First-principles data

crystal & symmetry & method & result \\
\hline
orthorhombic RaCe2VO5 & Immm, no. 71 & r2SCAN+U & cell volume per atom 16 Å³ per atom \\
tetragonal LiTlTe2 & I-42d, no. 122 & r2SCAN+rVV10 & first-neighbor distance r(Li–Te) 2.73 Å; first-neighbor distance r(Tl–Te) 2.86 Å \\